Computed values

crystal & space group & theory & remark & mean distance from Mo to its 8 nearest neighbours [Å] & mean distance from W to its 8 nearest neighbours [Å] \\
\hline
orthorhombic Nb$_{6}$Mo$_{2}$WPt$_{3}$ & #71 & DFT-PBEsol & doubtful: the cells may differ in a second way, such as a distortion that only some of them made, so their differences needn't come from the stated change & 2.789 & 2.741 \\